{"compound": "CsBr2F", "space_group": "P4/mmm", "method": "WC", "heat of formation [eV/atom]": -1.63}
{"compound": "Fe2Co3Au3", "space_group": "Pmmm, #47", "method": "MACE-MPA-0 (machine-learned potential)", "heat of formation [eV/atom]": 0.17}
{"compound": "WReS3Se", "space_group": "P3m1, #156", "method": "LDA", "heat of formation [eV/atom]": -0.67}
{"compound": "HfTaCN", "space_group": "P3m1", "method": "PBEsol", "heat of formation [eV/atom]": -0.85}
{"compound": "ordered AlP0.5As0.5", "space_group": "P3m1, #156", "method": "PET-OMat-S (machine-learned potential)", "heat of formation [eV/atom]": -0.55}
{"compound": "Ta2Ti2CN3", "space_group": "Pmm2, #25", "method": "LDA", "remark": "doubtful: it includes the strain energy of another functional's geometry", "heat of formation [eV/atom]": -1.60}
{"compound": "Ag2PbGeS4", "space_group": "Ama2, #40", "method": "PBEsol", "heat of formation [eV/atom]": -0.32, "experiment": "Ag2PbGeS4 (phase not stated): formation enthalpy = -303.6 kJ/mol (298 K, saturated solid solution based on the compound, extrapolated from 240-290 C, EMF)"}
{"compound": "WTeO6", "space_group": "P4/mmm", "method": "PBEsol", "heat of formation [eV/atom]": -1.51}
{"compound": "PbSrHf2O6", "space_group": "Pmm2, #25", "method": "r2SCAN", "heat of formation [eV/atom]": -3.19}
{"compound": "MgZn5Te6", "space_group": "R3, #146", "method": "PBEsol", "heat of formation [eV/atom]": -0.46}
{"compound": "CuZn", "space_group": "P4/mmm, #123", "method": "PET-OMAD-S (machine-learned potential)", "heat of formation [eV/atom]": -0.11, "experiment": "CuZn (β′, Pm-3m): formation enthalpy = -23.45 kJ/mol (298 K)"}
{"compound": "Ag2PbSnSe4", "space_group": "I-4, #82", "method": "PBE+D3(BJ)", "heat of formation [eV/atom]": -0.18}
{"compound": "Ag2Bi2S3Te3", "space_group": "Cm, #8", "method": "PBE", "remark": "doubtful: it includes the strain energy of another functional's geometry", "heat of formation [eV/atom]": 0.00}
{"compound": "ordered In1.5Ga0.5O3", "space_group": "R-3, #148", "system": "R-3 ordering, 12% unlike pairs", "method": "MACE-MPA-0 (machine-learned potential)", "heat of formation [eV/atom]": -1.76}
{"compound": "ordered Ta0.5Nb0.5Co2", "space_group": "F-43m, #216", "method": "PBE", "heat of formation [eV/atom]": -0.19}
{"compound": "Ge2Ni2O5", "space_group": "P-3m1", "method": "LDA", "remark": "doubtful: it includes the strain energy of another functional's geometry", "heat of formation [eV/atom]": -0.95}